Formula	Symmetry	Case	Theory	Remark	Hole effective mass (harmonic mean over directions) [mₑ]
rhombohedral F₆GaTl	R-3, no. 148	+3% biaxial strain in the (0001) plane, other dimensions held	DFT-r2SCAN	doubtful	2.961
CuPt-ordered GaP₀.₅As₀.₅	R3m, no. 160	-	PBEsol+SOC	-	0.134